Simulation summary

* sodium iron platinum oxide (Na4FePtO6) in C2: r2SCAN+U (remark: without LO-TO splitting) highest-frequency Γ mode without LO–TO splitting 570 cm⁻¹
* Ag2VO6As in P-1: r2SCAN+SOC (remark: The undoped crystal's own electrons and holes change the coefficient by 10 μV/K or more up to 10¹⁸ per cm³ at 900 K, and the second set's often at heavier doping and lower temperature too. Those values hang on the gap, and on giving electrons and holes the same relaxation time. r2SCAN usually makes a gap too narrow. HSE06 gives these bands a gap of 2.88 eV; The holes are so heavy that they may hop rather than move in bands, which the calculation assumes) intrinsic σ/τ at 900 K 0.00052 ×10¹⁸ per Ω m s
* AlGeP in P3m1, at 300 K: DFT (r2SCAN) lattice contribution to the thermal conductivity parallel to a 55 W m-1 K-1, lattice thermal conductivity κ_l in the b direction 55 W m-1 K-1, phonon thermal conductivity parallel to c 31 W m-1 K-1
* ω-Zr in P6/mmm: DFT (r2SCAN) average linear coefficient of thermal expansion (CTE) at 100 K 5.0 ppm/°C, average linear coefficient of thermal expansion (CTE) at 200 K 6.4 ppm/°C, average linear coefficient of thermal expansion (CTE) at 300 K 6.8 ppm/°C, average linear coefficient of thermal expansion (CTE) at 400 K 6.9 ppm/°C, average linear coefficient of thermal expansion (CTE) at 500 K 7.0 ppm/°C, average linear coefficient of thermal expansion (CTE) at 700 K 7.1 ppm/°C; vs experiment: Zr (hcp, P63/mmc): linear thermal expansion coefficient = 5.78 10⁻⁶/K